Within r2SCAN ΔSCF, a hydroxyl's O at an O vacancy holding two H (charge +2) in a-In–Ga–Zn–O with cation ratio In:Ga:Zn = 1:1:4 (remark: a learned potential made the glass; without the cell's charged background, about 0.2 eV higher per unit of positive charge; some sites aren't minima in HSE06) is found to have an average O 1s binding energy shift of 6 sites with respect to the O average in the defect-free film of 1.42 eV, an O 1s core-level binding energy shift relative to the O average in the defect-free film (minimum over 6 sites) of 0.85 eV and a XPS binding-energy shift of O 1s from the oxygen average in the defect-free film (highest value among 6 sites) of 1.93 eV.

Within r2SCAN ΔSCF, an O atom (neighbours Ga at 1.82 Å (which has 4 O), Zn at 1.92 Å (4 O), In at 2.15 Å (5 O); 2.73 Å from the defect) at an O vacancy with one H 2.3 Å away (charge -1; as H on metal; the missing O was bonded to 1 Ga and 3 Zn; the metals nearest to the vacant site are Ga at 1.5 Å, Zn at 1.7 Å, Zn at 1.7 Å, Zn at 2.6 Å and In at 3.4 Å) in a-In–Ga–Zn–O with cation ratio In:Ga:Zn = 1:3:6 (remark: not checked against measurements; a learned potential made the glass; metals trap two of the electrons, and in HSE06 such forms are almost never as stable as charge +1; without the cell's charged background, about 0.2 eV higher per unit of positive charge) is found to have a XPS chemical shift ΔEb of the O 1s level relative to its mean in the defect-free film of -0.35 eV.

Within PBEsol ΔSCF on r2SCAN geometries, an O atom (bonded to 2 W at 2.04 to 2.11 Å and 1 Hf at 2.05 Å; 3.6 Å from the defect's centre; 1.6 Å into the monoclinic HfO2(010) from the electrode's outer plane) at H on O's site (1.8 Å into the monoclinic HfO2(010) from the electrode's outer plane) in a stack of monoclinic HfO2(010) between W(110) electrodes with 5.6 more O per nm² (remark: atoms' shifts narrowly missed their lab check; one small model of the interface; includes a wider rearrangement of the stack; the shift's zero is unsure by a few tenths of an eV) is found to have an O 1s binding energy shift referenced to the average in defect-free monoclinic HfO2(010) at 3–5.5 Å from the metal of -0.60 eV, a frozen-orbital (initial-state) contribution to the O 1s BE shift relative to the mean line of defect-free monoclinic HfO2(010) at 3–5.5 Å from the metal of 0.24 eV and an O 1s core-level shift due to final-state effects, taking as reference the mean line 3 to 5.5 Å from the metal in the defect-free monoclinic HfO2(010) film of -0.84 eV.

An O atom (in C2H6AlO; bonded to H and Al, and to La of the surface; accepting 2 H bonds from O) of the adsorbed product of the step O-AlEt2* + H2O → O-AlEt(OH)* + C2H6 (earlier: AlEt3 monomer binds at O-H and loses Et as C2H6) on hydroxyl-terminated hexagonal La2O3(0001) with a surface OH density of 10.0 nm⁻² (coverage 0.83 × 10¹⁴ cm⁻²) was studied in r2SCAN ΔSCF on r2SCAN+rVV10 geometries (remark: its lab check passed, but had no case like this; one of several forms of this termination; the surface is metastable, as it has a lower form; the substrate's O line converged slowly; the product may have lower forms; a little less sure, as it converged slowly), where its ΔBE(O 1s) vs. the substrate peak equals 3.85 eV and its final-state term of ΔEB(O 1s) relative to the substrate peak equals 2.02 eV.

Within r2SCAN ΔSCF on HSE06 geometries, an O atom (bonded to 1 Si at 1.63 Å, 1 Zr at 2.15 Å and 1 Hf at 2.24 Å; 2.8 Å from the defect's centre; at the interface) at an O vacancy (charge -2; 0.4 Å into the orthorhombic Hf0.5Zr0.5O2 from the interface) in a stack of Hf0.5Zr0.5O2 (orthorhombic, (100) orientation) on SiO2 (amorphous) (remark: atoms' shifts narrowly missed their lab check; one small model of the interface; the alloy is an ordered stand-in) is found to have an O 1s BE shift with respect to the mean line of pristine o-Hf0.5Zr0.5O2 of -0.11 eV.

An O atom (bonded to 1 Si at 1.57 Å and 1 Hf at 1.99 Å with an angle of 127°; 2.5 Å from the defect's centre; 0.3 Å into the amorphous HfO2 from the SiO2/HfO2 interface nearest the channel's upper face) at an O vacancy (charge 0; 2.7 Å into the amorphous HfO2 from the SiO2/HfO2 interface nearest the channel's upper face) in a stack of HfO2 on Si(001) with an interfacial SiO2 layer was studied in PBEsol ΔSCF on HSE06 geometries (remark: atoms' shifts narrowly missed their lab check; one small model of the interface; a final state kept from drawing electrons into an empty level), where its ΔEB(O 1s) relative to the same atom in the defect-free system equals 0.07 eV, its initial-state contribution to the O 1s core-level shift relative to the same atom without the defect equals 0.24 eV and its contribution of final-state screening to the oxygen 1s XPS shift compared with the same atom without the defect equals -0.17 eV.

Within HSE06 ΔSCF, an O atom (bonded to 3 Al at 1.78 to 1.95 Å and 1 Zn at 2.01 Å; 1.1 Å into the amorphous Al2O3 from the interface) in a stack of amorphous Al2O3/amorphous InGa3Zn2O8 heterostructure (remark: atoms' shifts narrowly missed their lab check; one small model of the interface) is found to have an O 1s core-electron binding energy shift (ΔCEBE), with the a-Al2O3 interior average set to zero of 0.48 eV.

Within LAK ΔSCF on r2SCAN geometries, an O atom (neighbours Zn at 1.85 Å (which has 4 O), Zn at 1.94 Å (5 O), In at 2.16 Å (4 O); 3.3 Å from the defect) at an O vacancy holding one H (charge -1; as H on metal; the missing O was bonded to 3 In; nearest metals In at 2.1 Å, In at 2.6 Å, In at 2.6 Å, Ga at 2.6 Å and Ga at 3.1 Å) in a-In–Ga–Zn–O with cation ratio In:Ga:Zn = 2:1:3 (remark: not checked against measurements; a learned potential made the glass; the structure isn't a minimum in HSE06; it may ionize in a larger cell; metals trap two of the electrons, and in HSE06 such forms are almost never as stable as charge +1; without the cell's charged background, about 0.2 eV higher per unit of positive charge) is found to have a XPS chemical shift ΔEb of the O 1s level relative to its mean in the defect-free film of -0.86 eV.

Within r2SCAN ΔSCF, the O atom (of those within 4 Å) whose 1s level changes most at interstitial H (charge -1) in a-Ga-Zn-O (cation ratio Ga:Zn = 1:5) (remark: not checked against measurements; a learned potential made the glass; without the cell's charged background, about 0.2 eV higher per unit of positive charge; some sites include a lasting rearrangement of the glass; most sites probably have a lower form) is found to have an average O 1s binding energy shift of 27 sites with respect to the O average in the defect-free film of -0.32 eV, an O 1s core-level binding energy shift relative to the O average in the defect-free film (minimum over 27 sites) of -1.03 eV, a XPS binding-energy shift of O 1s from the oxygen average in the defect-free film (highest value among 27 sites) of 0.73 eV, a mean O 1s binding-energy shift of the 7 sites coordinated by 1 Ga and 3 Zn, referenced to the mean for O in the defect-free film of 0.12 eV, an O 1s BE shift vs. the defect-free film's O mean (average of the 6 sites with 3 Zn as bonded neighbors) of -0.78 eV and an O 1s BE shift vs. the defect-free film's O mean (average of the 9 sites with 4 Zn as bonded neighbors) of -0.46 eV.

The O atom (of those within 4 Å) whose 1s level changes most at an O vacancy holding one H (charge +1) in a-In-Zn-O (cation ratio In:Zn = 1:2) was studied in HSE06 ΔSCF on r2SCAN geometries (remark: not checked against measurements; a learned potential made the glass; without the cell's charged background, about 0.2 eV higher per unit of positive charge; some sites include a lasting rearrangement of the glass), where its average O 1s binding energy shift of 21 sites with respect to the O average in the defect-free film equals 0.07 eV, its O 1s core-level binding energy shift relative to the O average in the defect-free film (minimum over 21 sites) equals -0.91 eV, its XPS binding-energy shift of O 1s from the oxygen average in the defect-free film (highest value among 21 sites) equals 0.47 eV, its mean O 1s binding-energy shift of the 4 sites coordinated by 2 In and 1 Zn, referenced to the mean for O in the defect-free film equals -0.14 eV, its mean O 1s binding-energy shift of the 7 sites coordinated by 2 In and 2 Zn, referenced to the mean for O in the defect-free film equals 0.09 eV and its mean O 1s binding-energy shift of the 5 sites coordinated by 1 In and 3 Zn, referenced to the mean for O in the defect-free film equals 0.24 eV.

Within HSE06 ΔSCF on r2SCAN geometries, an O atom (of a hydroxyl; neighbours Ga at 1.87 Å (which has 4 O), In at 2.25 Å (6 O); H at 0.971 Å; 0.97 Å from the defect) at interstitial H (charge +1; as a hydroxyl; nearest metals Ga at 2.3 Å, In at 2.8 Å, Ga at 3.0 Å, Zn at 3.1 Å and Ga at 3.2 Å) in amorphous In-Ga-Zn oxide (In:Ga:Zn = 1:4:1) (remark: a learned potential made the glass; includes a lasting rearrangement of the glass; without the cell's charged background, about 0.2 eV higher per unit of positive charge) is found to have a XPS chemical shift ΔEb of the O 1s level relative to its mean in the defect-free film of 1.43 eV.

Within PBEsol ΔSCF on HSE06 geometries, an O atom (bonded to 2 Si at 1.63 Å with an angle of 151°; 6.0 Å from the defect's centre; 5.0 Å into the amorphous SiO2 from the other interface) at interstitial H (charge +1; 4.7 Å into the amorphous SiO2 from the interface) in a stack of SiO2 on Si(001) under 1.5% biaxial tension (remark: atoms' shifts narrowly missed their lab check; one small model of the interface) is found to have a ΔEB(O 1s) referenced to the average line position inside the a-SiO2 layer without the defect of 0.52 eV, an initial-state (IS) core-level shift ΔEIS of O 1s, with the mean binding energy inside the defect-free amorphous SiO2 taken as zero of 0.60 eV and a screening contribution to the O 1s binding-energy shift with respect to the average inside the a-SiO2 without the defect of -0.08 eV.